Calculated properties

[r2SCAN] monoclinic ZrO2 in #14, Mn on the Zr site, spin magnetic moments of 1 and 2 μB in charge states +2 and +1, respectively (remark: the spin is unsure; may be a broken-symmetry spin state; one charge would lose its carrier to a band; the host itself traps this carrier about as well; this method missed its lab check): (2+/+) level relative to the valence band maximum = -0.19 eV, (2+/+) level's depth below the conduction band minimum = 4.34 eV
[HSE06-D3(BJ) on r²SCAN+rVV10 geometries] a parallel bilayer of CdCl2 on SnSe2 midway between AbC AbC and AbC BcA stacking, sites lettered from the bottom, anions in capitals, strained to a common lattice (remark: not checked against measurements): out-of-plane potential difference (top minus bottom, in vacuum) = 55.8 mV
[RPBE//r²SCAN+rVV10] a-SiO2 with 4.1 OH/nm², etch step (*O)3Si(OH) + HF(g) + HF(g) → (*O)2SiF(OH) + *OH + HF(g) (HF breaking the Si-O back bond, with a second HF as the proton's relay), 1.45 nm² cell, Si site starting with 1.60, 1.63, 1.64 and 1.64 Å bonds to O (remark: not checked against measurements; one patch of a glass that a learned potential made; one site of one small amorphous model; the surface is metastable, as it has a lower form): E_coads of both molecules before reaction (negative if bound) = -0.70 eV
[rev-vdW-DF2] reaction SiH2Cl2* → SiHCl2* + H* on Si-terminated PtSi(011) (axes b < a < c) precovered with 3.8 CH2CHCH2 per nm², simulation cell of 1.58 nm² in the surface plane (remark: this method missed its lab check on clean surfaces' barriers): transition-state energy relative to the adsorbed reactant = 0.78 eV, reverse barrier referenced to the products adsorbed separately = 1.34 eV, Ea,app (from the gas-phase reactant) = 0.36 eV
[HSE06] hexagonal La2O3, B in an interstitial position, in the lowest-lying minimum on its diffusion path (remark: a rival form or path lies close; not checked against measurements): Ω_rel for q = -1 with EF at the valence-band maximum = 25.4 Å³, ΔV_rel (q = -1, EF = EC) = 24.6 Å³
[r²SCAN+rVV10] ferroelectric t-BaTiO3(001) (P4mm) between (001)-oriented vanadium plates with no voltage across them, 17 cation planes thick, ending in BaO, bcc V strained to fit the film, started as one domain, polarity named as it started, planes counted from the interface that the polarization points away from (remark: not checked against measurements; the electrode is strained by up to 5.9%; the film split into two opposed domains, so its polarization and field are only means): mean QTAIM charge of the cations in cation plane 1 = 1.42 e, mean QTAIM charge of the cations in cation plane 2 = 2.21 e, mean QTAIM charge of the cations in cation plane 3 = 1.56 e, mean QTAIM charge of the cations in cation plane 4 = 2.26 e, mean QTAIM charge of the cations in cation plane 5 = 1.56 e, mean QTAIM charge of the cations in cation plane 6 = 2.27 e
[r2SCAN] amorphous In-Zn oxide (In:Zn = 2:1), O atom (of a hydroxyl; neighbours In at 2.27 Å (which has 6 O), In at 2.31 Å (4 O), In at 2.32 Å (6 O); H at 0.983 Å; 0.98 Å from the defect) at interstitial H (charge -1; as a hydroxyl; nearest metals Zn at 2.4 Å, In at 2.6 Å, In at 2.7 Å, Zn at 2.8 Å and In at 2.9 Å) (remark: such values missed their lab check; a learned potential made the glass; it may ionize in a larger cell; metals trap two of the electrons, and in HSE06 such forms are almost never as stable as charge +1; includes a lasting rearrangement of the glass): ¹⁷O quadrupolar coupling constant C_Q = -4.96 MHz, asymmetry parameter of the nuclear quadrupole interaction = 0.53
[r²SCAN+rVV10] hydroxylated monoclinic HfO2 (-111) with terminal and bridging OH densities of 2.3 and 2.3 nm⁻² respectively, reaction O-H* + ZrBr4 → O-ZrBr3* + HBr (first ligand exchange), periodic cell with a 1.31 nm² cross section (remark: not checked against measurements; includes a rearrangement of the surface; other bonds change too): reactant adsorption energy (negative if bound) = -3.00 eV
[HSE06 on r²SCAN geometries] amorphous Ga-Zn mixed oxide with a molar Ga-to-Zn ratio of 2:1, Ga atom (bonded to 4 O; 2.88 Å from the defect) at interstitial H (charge -1; as H on metal; nearest metals Zn at 1.6 Å, Ga at 1.9 Å, Ga at 2.9 Å, Ga at 2.9 Å and Ga at 3.0 Å) (remark: such values missed their lab check; a learned potential made the glass; usually not the lowest form at this charge; the sign means little, as η is near 1): ⁷¹Ga C_Q = -15.7 MHz
[HSE06] alpha-Al2O3 in #167, complex of C on the Al site and Cl on the O site, charge +1, spin 1/2, about C1 symmetry, nucleus: O with 1 C at 1.41 Å and 3 Al at 1.90 to 2.17 Å, 1.41 Å from the atom with the most spin: ¹⁷O HFC principal value Aii (lowest in magnitude) = -18.6 MHz, ¹⁷O principal hyperfine coupling constant (middle by magnitude) = -21.0 MHz, oxygen-17 hyperfine interaction tensor eigenvalue farthest from zero = -54.4 MHz, core spin-polarisation contribution to A_iso(¹⁷O) = 6.53 MHz
[LAK on r²SCAN geometries] amorphous In-Ga mixed oxide with a molar In-to-Ga ratio of 1:2, Ga atom (bonded to 5 O; 3.76 Å from the defect) at interstitial H (charge -1; as a hydroxyl; nearest metals Ga at 2.4 Å, Ga at 2.5 Å, Ga at 2.5 Å, In at 2.9 Å and Ga at 3.2 Å) (remark: such values missed their lab check; a learned potential made the glass; metals trap two of the electrons, and in HSE06 such forms are almost never as stable as charge +1): ⁷¹Ga C_Q = -11.9 MHz
[HSE06 ΔSCF on r²SCAN+rVV10 geometries] bare GaN (10-10) substrate, Cl atom (bonded to Hf, and to Ga of the surface; one of 4 alike) of intact adsorbed HfCl4, coverage 1.01 × 10¹⁴ cm⁻² (remark: not checked against measurements): ΔBE(Cl 2p3/2) vs. Cl bonded to Hf in HfCl4(g) = -1.99 eV
[binary-encounter-Bethe (BEB) theory on G0W0 levels//ωB97X-D3(BJ)] gaseous PH(NMe2), name: (dimethylamido)hydridophosphorus (remark: this method missed its lab check): total electron-impact ionization cross section at the peak = 12.8 Å²
[rev-vdW-DF2] 2-atom Zn cluster on CH3-terminated Si(111), with one CH3 per top-layer Si atom, lowest-energy structure found, unreacted with the surface (remark: the same calculation in r2SCAN+rVV10 missed its lab check; a cluster fell apart in this method): island binding energy per atom with respect to well-separated adatoms (> 0 if bound) = 0.02 eV, energy to remove one atom from the cluster as an isolated adatom = 0.04 eV, E_form per atom (vs. bulk metal) = 0.99 eV, average binding energy per atom of the supported cluster, free-atom reference (positive = bound) = 0.11 eV
[DD-PBE0 on HSE06 geometries] cubic BN, Si on the B site, charge 0, spin 1/2, about C3v symmetry, nucleus: Si with 4 N at 1.68 to 1.69 Å, part of the defect and with the most spin (remark: this charge is never the stable one; the cell is far too small for this state; the isotropic part lacks core polarization): ²⁹Si isotropic hf coupling (Axx + Ayy + Azz)/3 = -7.62 MHz, anisotropic HF interaction constant b for ²⁹Si (defined by A∥ = a + 2b) = -4.59 MHz
[r²SCAN+rVV10] Ru(0001) surface with a (2×2) overlayer of O in hcp hollows at 0.25 ML coverage, band of the antisymmetric C-H stretch of CH3 bonded to Al (2 modes per cell) at the reacting site after the step AlMe3 → AlMe2* + Me*, lateral cell size 1.0 nm² (remark: such values missed their lab check in r2SCAN+rVV10; the product may have lower forms): intensity-weighted ⟨ν̃_harm⟩ = 3084 cm⁻¹, ν_anh (Morse estimate) = 2955 cm⁻¹, harmonic wavenumber after deuteration (H → D) = 2279 cm⁻¹
[rev-vdW-DF2] the transition state for diffusion of N into the Mo(100) surface, 1.3 N atoms/nm², between its most stable site up to 2.15 Å deep and that 2.15 to 4.3 Å deep: greatest distance moved by a host atom = 0.36 Å, host deformation energy = 1.22 eV
[RPBE//rev-vdW-DF2] the reaction SiH3CH3* → SiH2CH3* + H* on Si-terminated tetragonal MoSi2(112) precovered with 3.6 (Cp) per nm², 1.65 nm² cell (remark: the layer rearranges into a higher form than its reference, and a lower one may exist; the search may have missed a lower arrangement of the layer): reverse barrier referenced to the products adsorbed separately = 1.01 eV, Ea,app (from the gas-phase reactant) = 1.85 eV
[r²SCAN+rVV10 on rescaled r²SCAN geometries] NbAl3 in #139, V_Nb–Cl complex, chlorine with 8 Al in its first coordination shell (remark: not checked against measurements): vacancy trapping energy of interstitial chlorine neglecting zero-point energy (positive when trapping is favorable) = 4.79 eV, energy released when the vacancy captures an interstitial Cl atom (positive if exothermic, with r²SCAN zero-point correction) = 4.81 eV
[r2SCAN] CoSi2 in #225, additional atom of silver, in a Co site, the original Co pushed off it: ΔV_rel, 192-site supercell = 15.2 Å³, nearest defect atom–Si distance = 2.50 Å, Bader charge of the Ag defect atom = -0.84 e
[HISS] rutile GeO2 in P42/mnm, Mo on Ge's site, net spin 2 μB at charge 0 and 3 μB at charge -1 (remark: such values missed their lab check): vertical defect-to-conduction-band transition energy, initial charge -1 = 1.84 eV, vertical emission energy for radiative capture of a hole by the defect in charge state -1 = 3.19 eV
[r²SCAN+rVV10] BPSG (Si28B6P4O75 model, Si:B:P = 14:3:2), reaction B-O + H2S → B-SH + H-O of one molecule with one B-O bond, for one 1.37 Å B–O bond chosen for a low-energy transition state, attacked B bonded to 3 O, leaving O bonded to 1 B and 1 Si with a bond angle of 118° (remark: not checked against measurements; the glass is a bond-switching model): ΔE(free molecule + empty glass → pre-reaction complex) = -0.50 eV
[LAK on r²SCAN geometries] amorphous InGaZnO4 (cooled at 270 K/ps), O atom (neighbours Zn at 1.90 Å (which has 4 O), In at 2.00 Å (3 O), In at 2.07 Å (5 O); 3.54 Å from the defect) at an O vacancy holding one H (charge 0; as H on metal; the missing O was bonded to 1 In and 3 Zn; nearest metals Zn at 1.9 Å, Zn at 2.1 Å, Zn at 2.3 Å, In at 2.5 Å and Ga at 3.7 Å) (remark: a learned potential made the glass; the structure isn't a minimum in HSE06; this form is never the stable one in HSE06): s contribution to the local spin moment in the PAW sphere = 0.006 electrons, p component of the local spin magnetization in the PAW sphere = 0.060 electrons
[RPBE//rev-vdW-DF2] *H2O2 → *OOH + *H on Ir(111) predosed with chlorine to 7.8 atoms nm⁻², simulation cell of 1.03 nm² in the surface plane (remark: the layer rearranges into a higher form than its reference, and a lower one may exist; the search may have missed a lower arrangement of the layer; a reactant or product has no intact minimum): Ea,app (from the gas-phase reactant) = 1.33 eV, coverage-induced shift of the transition-state energy from its clean-surface value, both relative to the gas phase = 0.77 eV
[r2SCAN] tetragonal SrTiO3, complex of a vacancy on the Sr sublattice and H in an interstitial position, charge -1, Cs symmetry, atom: the defect's H, with 1 O as neighbours (remark: the perfect host has unstable modes in r2SCAN): d(H···O) to the closest acceptor that O–H points towards = 2.57 Å, D···A distance (O–H···O, nearest acceptor faced by the bond) = 2.75 Å, angle at H between the donor O and the nearest acceptor (O) that the O-H group faces = 90 deg
[ωB97M-V/SMD//B3LYP-D4] breaking of the Ga-N bond in a cluster model of GaN, Ga(OH)F(H2O)-NHGa(OH)2(H2O), on reaction with F⁻ in the aqueous phase, plus 3 explicit H2O, etchant conc. 1 M, route beginning with attachment of the incoming group to the metal (remark: this method missed its lab check; the change with temperature is unreliable; the metal has fewer neighbors than in many solids, so may react far more easily than its film; the metal may hold too few waters; ωB97M-V's barriers on metals are below measured ones; forms with a further bridge, which can be much lower, were left out): overall free-energy barrier ΔG‡ (80 °C, largest climb from the reactants or any earlier minimum) = 56.7 kJ/mol, log₁₀(k_TST/s⁻¹) per bond (80 °C, [etchant] = 1 M) = 4.5
[ωB97M-V//ωB97X-D3(BJ)] product complex (PC) for the ligand exchange GaF3(g) + Ga(CH3)3(g) → Ga(CH3)F2(g) + Ga(CH3)2F(g), total electron spin 0 (remark: not checked against measurements): enthalpy change from the free reactants at 298 K = -248.7 kJ/mol
[r²SCAN ΔSCF on r²SCAN+rVV10 geometries] hydroxylated MgO(111), with 13.1 bridging OH per nm², C atom (in C5H5MgO3; bonded to H, 2 C and Mg) of the adsorbed product of the step O-Mg(C5H5)* + O3 → O-Mg(C5H5O3)* (earlier: MgCp2 binds at O-H and loses Cp as CpH), coverage 1.09 per nm² (remark: not checked against measurements; the product may have lower forms): C 1s CLS (zero at C attached to H, 2 C and Mg in gas-phase Mg(Cp)2) = -3.37 eV, initial-state term of the C 1s core-level shift versus C with H, 2 C and Mg neighbours in MgCp2 vapour = -2.52 eV, final-state (screening) contribution to the C 1s binding-energy shift relative to C bonded to H, 2 C and Mg in gaseous MgCp2 = -0.85 eV
[LAK + Landauer transport] NiAl (CsCl structure) Σ3 (111)[1-10] STGB containing Sn substituted for Ni, segregant areal density 7.04 nm^-2 (remark: the same calculation in r2SCAN missed its lab check on pure metals' clean boundaries; the solute changed the boundary's structure; may not be converged): solute contribution to the specific grain boundary resistance = 0.482 fΩ m², specific resistance (resistance × area) = 1.20 fΩ m², R̄ = 56.4 %, Landauer conductance per unit cross-sectional area = 0.4701 ×10¹⁵ S/m²
[r²SCAN+rVV10] Rh(111)/w-Al0.86B0.14N(0001)/Rh(111) capacitor in short circuit, monodomain layer 8 cation planes thick, lower-fraction cation ordered into zigzag chains, abrupt junctions, fcc Rh strained to be commensurate with the layer, plane index rising toward the interface P points to (remark: not checked against measurements): Fermi-level density of states of cation layer 7 = 0.0051 per eV per cation, Fermi-level density of states of cation layer 8 = 0.017 per eV per cation
[r2SCAN] amorphous 1:3:2 indium-gallium-zinc oxide, Ga atom (neighbours O at 1.85, 1.85, 1.85 and 1.87 Å; nearest metal Zn at 3.10 Å; 3.13 Å from the defect) at interstitial H (charge +1; as a hydroxyl; nearest metals Ga at 2.4 Å, Zn at 2.6 Å, In at 3.0 Å, Ga at 3.1 Å and Zn at 3.3 Å) (remark: such values missed their lab check; a learned potential made the glass): ⁷¹Ga C_Q = 10.3 MHz, asymmetry parameter of the nuclear quadrupole interaction = 0.44
[RPBE//r²SCAN+rVV10] Ge(100)-(2×1) with one SH and one H on each dimer, all SH on the same side of the dimer row, etch step (*Ge)2(*GeH)Ge(SH) + HBr(g) → (*Ge)2GeBr(SH) + *GeH2 (HBr breaking the Ge-Ge dimer bond), site Ge starting with bonds to S at 2.26 Å and to Ge at 2.45, 2.46, 2.50 Å, 1.28 nm² cell (remark: r2SCAN+rVV10 missed its lab check on barriers; a lower path may exist): barrier height measured from the adsorbed state = 1.45 eV, energy of the transition state relative to the isolated reactants = 1.45 eV, backward reaction barrier = 0.74 eV